| Compound | Symmetry | Method | Result |
|---|---|---|---|
| AlAs2Li | #29 | r2SCANh | net spin moment 0.00 μB/atom |
| WMo3N6 | P63/mcm | DFT (r2SCAN) | atomic volume 10.7 Å³/atom |
| Al4P4SZn | #156 | DFT (r2SCAN) | theoretical density 2.68 g cm⁻³; E_compound − E_competing phases 14 meV/atom; cohesive energy per atom 4.01 eV/atom |
| LuNiSi2Zn | #119 | phonons alone in r2SCAN, at 300 K | electron mean free path at 300 K 18.6 nm |